First-principles data

Ag2Al in Cm | mBEEF | near-Fermi-level density of states (DOS, window half-width ≈ 0.2 eV): 0.248 states/eV per atom
Ba2AuSi in R3m, (11-20) surface, 8.9 Å film | HSE06 | near-Fermi-level density of states (DOS, window half-width ≈ 0.2 eV): 0.470 states/eV per atom
Al₃NiSc₃Si₂, (101̄0)-oriented slab, thickness t ≈ 11 Å (ordered-cell indices), Y substitution at the outermost Sc sites | WC | near-Fermi-level density of states (DOS, window half-width ≈ 0.2 eV): 0.318 states/eV per atom
MoWGeSi₃ in Cmcm, (010) surface, 11.9 Å thick | HSE06 | near-Fermi-level density of states (DOS, window half-width ≈ 0.2 eV): 0.189 states/eV per atom
CuAg₂Co₂ in C2/m, (001) surface, 5.5 Å thick | HSE12s | near-Fermi-level density of states (DOS, window half-width ≈ 0.2 eV): 0.277 states/eV per atom | near-EF spin polarization: 2.33 % | highest spin moment of any atom: 2.360 μ_B
Rh₂FeTi₃ in P4/mmm, (110) surface, 8.2 Å thick | PBEsol | near-Fermi-level density of states (DOS, window half-width ≈ 0.2 eV): 0.890 states/eV per atom
PdCaAs₂ in Cmcm, (001) surface, 4.6 Å thick | optB88-vdW | near-Fermi-level density of states (DOS, window half-width ≈ 0.2 eV): 0.564 states/eV per atom
Pd8GaTe2 in P-1, (100) surface, 8.1 Å film | r²SCAN | near-Fermi-level density of states (DOS, window half-width ≈ 0.2 eV): 0.519 states/eV per atom